Calculated properties

adsorbed Br$_2$ on bare W(110), coverage 0.88 per nm², reacted: split into 2 × Br (on W), 1 Br-Br bond opened by vdW-DF2 => d$_{min}$(Br_ads-W_surf) 2.73 Å